Simulation summary

wurtzite-type AlN with gadolinium substituted on 16.7% of the cation sites, (0001) film, -3% biaxial strain, one Al40Gd8N48 SQS by LDA (remark: the same calculation in r2SCAN+rVV10 missed its lab check) => optical permittivity perpendicular to c 5.22, optical permittivity along c 5.40
Mg and Zr co-doped wurtzite AlN (16.7% and 16.7% of cation sites, respectively), (0001) film, 0% biaxial strain, one Al32Mg8Zr8N48 SQS by r2SCAN (remark: the same calculation in r2SCAN+rVV10 missed its lab check) => optical permittivity perpendicular to c 4.91, optical permittivity along c 5.12
wurtzite AlN with La on 25% of the cation sites, with the dopants filling adjacent basal planes in turn, stress-free, Al36La12N48 cell by r2SCAN (remark: the same calculation in r2SCAN+rVV10 missed its lab check; the cell is held, and may deform if free) => optical permittivity perpendicular to c 6.71, optical permittivity along c 5.59
wurtzite GaN with Zn on 12.5% of the cation sites and Zr on 12.5% of the cation sites, stress-free, one quasi-random Ga36Zn6Zr6N48 cell by LDA (remark: the same calculation in r2SCAN+rVV10 missed its lab check) => optical permittivity perpendicular to c 6.35, optical permittivity along c 6.62
Zn and Si co-doped wurtzite Al0.75Sc0.25N (8.33% and 8.33% of cation sites, respectively), cell and ions relaxed to zero stress, single Al28Sc12Si4Zn4N48 SQS cell by r²SCAN+rVV10 (remark: this method missed its lab check) => optical permittivity perpendicular to c 4.96, optical permittivity along c 5.19
wurtzite-type Al0.67Sc0.33N with lanthanum substituted on 8.33% of the cation sites, (0001) film, -3% biaxial strain, one Al28Sc16La4N48 SQS by r²SCAN+rVV10 (remark: this method missed its lab check) => optical permittivity perpendicular to c 5.49, optical permittivity along c 5.59
Mg and Si co-doped wurtzite GaN (12.5% and 12.5% of cation sites, respectively), cell and ions relaxed to zero stress, single Ga36Mg6Si6N48 SQS cell by HSE06 (remark: the same calculation in r2SCAN+rVV10 missed its lab check) => optical permittivity perpendicular to c 4.87, optical permittivity along c 5.02
wurtzite-type Ga0.75Sc0.25N with gadolinium substituted on 4.17% of the cation sites, cell and ions relaxed to zero stress, single Ga34Sc12Gd2N48 SQS cell by r²SCAN+rVV10 (remark: this method missed its lab check) => optical permittivity perpendicular to c 5.80, optical permittivity along c 5.91
wurtzite AlN with Be on 16.7% of the cation sites and Ti on 16.7% of the cation sites, stress-free, one quasi-random Al32Be8Ti8N48 cell by HSE06 (remark: the same calculation in r2SCAN+rVV10 missed its lab check) => optical permittivity perpendicular to c 4.85, optical permittivity along c 5.12
Be and Si co-doped wurtzite GaN (12.5% and 12.5% of cation sites, respectively), cell and ions relaxed to zero stress, single Ga36Be6Si6N48 SQS cell by r2SCAN (remark: the same calculation in r2SCAN+rVV10 missed its lab check) => optical permittivity perpendicular to c 5.14, optical permittivity along c 5.32
wurtzite AlN with Zn on 6.25% of the cation sites and W on 2.08% of the cation sites, stress-free, one quasi-random Al44Zn3WN48 cell by HSE06 (remark: the same calculation in r2SCAN+rVV10 missed its lab check) => optical permittivity perpendicular to c 4.33, optical permittivity along c 4.55
wurtzite GaN with Be on 12.5% of the cation sites and Hf on 12.5% of the cation sites, stress-free, one quasi-random Ga36Be6Hf6N48 cell by r2SCAN (remark: the same calculation in r2SCAN+rVV10 missed its lab check) => optical permittivity perpendicular to c 5.62, optical permittivity along c 5.84
wurtzite-type GaN with lutetium substituted on 16.7% of the cation sites, (0001) film, -2% biaxial strain, one Ga40Lu8N48 SQS by PBEsol (remark: the same calculation in r2SCAN+rVV10 missed its lab check) => optical permittivity perpendicular to c 6.04, optical permittivity along c 6.29
wurtzite GaN with Sc on 41.7% of the cation sites, with the dopants filling whole columns along c, stress-free, Ga28Sc20N48 cell by r²SCAN+rVV10 (remark: this method missed its lab check) => optical permittivity perpendicular to c 5.83, optical permittivity along c 5.92
wurtzite-type ZnO with beryllium substituted on 16.7% of the cation sites, cell and ions relaxed to zero stress, single Zn40Be8O48 SQS cell by r²SCAN+rVV10 (remark: this method missed its lab check) => optical permittivity perpendicular to c 4.00, optical permittivity along c 4.09
wurtzite Ga0.75Sc0.25N with La on 16.7% of the cation sites, stress-free, one quasi-random Ga28Sc12La8N48 cell by LDA (remark: the same calculation in r2SCAN+rVV10 missed its lab check) => optical permittivity perpendicular to c 6.94, optical permittivity along c 7.04
wurtzite-type AlN substituted with beryllium on 18.8% of the cation sites and compensating nitrogen vacancies on 6.25% of the nitrogen sites, cell and ions relaxed to zero stress, single Al39Be9N45 SQS cell by PBEsol (remark: the same calculation in r2SCAN+rVV10 missed its lab check) => optical permittivity perpendicular to c 4.53, optical permittivity along c 4.77
wz-GaN, (0001) layer biaxially strained by 0% by r²SCAN+rVV10 (remark: this method missed its lab check) => optical permittivity perpendicular to c 5.38, optical permittivity along c 5.54
Li and Zr co-doped wurtzite GaN (12.5% and 25% of cation sites, respectively), cell and ions relaxed to zero stress, single Ga30Zr12Li6N48 SQS cell by PBEsol (remark: the same calculation in r2SCAN+rVV10 missed its lab check) => optical permittivity perpendicular to c 6.59, optical permittivity along c 6.93
wurtzite-type ZnO with strontium substituted on 33.3% of the cation sites, cell and ions relaxed to zero stress, single Zn32Sr16O48 SQS cell by r²SCAN+rVV10 (remark: this method missed its lab check) => optical permittivity perpendicular to c 3.97, optical permittivity along c 3.96
wurtzite GaN with Sc on 25% of the cation sites, (0001) film at -2% biaxial strain, one quasi-random Ga36Sc12N48 cell by r²SCAN+rVV10 (remark: this method missed its lab check) => optical permittivity perpendicular to c 5.60, optical permittivity along c 5.82
wurtzite-type GaN with indium substituted on 16.7% of the cation sites, (0001) film, +1% biaxial strain, one Ga40In8N48 SQS by r²SCAN+rVV10 (remark: this method missed its lab check) => optical permittivity perpendicular to c 5.83, optical permittivity along c 5.92
wurtzite AlN with Sb on 4.17% of the cation sites, stress-free, one quasi-random Al46Sb2N48 cell by HSE06 (remark: the same calculation in r2SCAN+rVV10 missed its lab check) => optical permittivity perpendicular to c 4.45, optical permittivity along c 4.58
w-Al0.75Sc0.25N with 6.25% O on the anion sublattice and 2.08% compensating vacancies on the cation sublattice, (0001) film, -3% biaxial strain, one Al35Sc12N45O3 SQS by r2SCAN (remark: the same calculation in r2SCAN+rVV10 missed its lab check) => optical permittivity perpendicular to c 4.62, optical permittivity along c 4.78
wurtzite-type Al0.75Sc0.25N with lanthanum substituted on 8.33% of the cation sites, (0001) film, +1% biaxial strain, one Al32Sc12La4N48 SQS by r²SCAN+rVV10 (remark: this method missed its lab check) => optical permittivity perpendicular to c 5.29, optical permittivity along c 5.44
wurtzite-type Ga0.75Sc0.25N with yttrium substituted on 2.08% of the cation sites, cell and ions relaxed to zero stress, single Ga35Sc12YN48 SQS cell by r2SCAN (remark: the same calculation in r2SCAN+rVV10 missed its lab check) => optical permittivity perpendicular to c 5.71, optical permittivity along c 5.84
wurtzite Al0.67Sc0.33N with Ge on 18.8% of the cation sites and compensating vacancies on 6.25% of the cation sites, stress-free, one quasi-random Al20Sc16Ge9N48 cell by PBEsol (remark: the same calculation in r2SCAN+rVV10 missed its lab check) => optical permittivity perpendicular to c 5.75, optical permittivity along c 5.99
Zn and W co-doped wurtzite GaN (6.25% and 2.08% of cation sites, respectively), cell and ions relaxed to zero stress, single Ga44Zn3WN48 SQS cell by PBEsol (remark: the same calculation in r2SCAN+rVV10 missed its lab check) => optical permittivity perpendicular to c 6.11, optical permittivity along c 6.38
wurtzite-type Ga0.75Sc0.25N with lanthanum substituted on 2.08% of the cation sites, cell and ions relaxed to zero stress, single Ga35Sc12LaN48 SQS cell by r²SCAN+rVV10 (remark: this method missed its lab check) => optical permittivity perpendicular to c 5.79, optical permittivity along c 5.91
wurtzite GaN with Ca on 16.7% of the cation sites and Zr on 16.7% of the cation sites, stress-free, one quasi-random Ga32Ca8Zr8N48 cell by LDA (remark: the same calculation in r2SCAN+rVV10 missed its lab check) => optical permittivity perpendicular to c 6.43, optical permittivity along c 6.55
wurtzite-type AlN with scandium substituted on 33.3% of the cation sites, (0001) film, +2% biaxial strain, one Al32Sc16N48 SQS by LDA (remark: the same calculation in r2SCAN+rVV10 missed its lab check) => optical permittivity perpendicular to c 5.42, optical permittivity along c 5.79
Ca and Ti co-doped wurtzite AlN (8.33% and 8.33% of cation sites, respectively), (0001) film, +2% biaxial strain, one Al40Ca4Ti4N48 SQS by PBEsol (remark: the same calculation in r2SCAN+rVV10 missed its lab check) => optical permittivity perpendicular to c 5.20, optical permittivity along c 5.54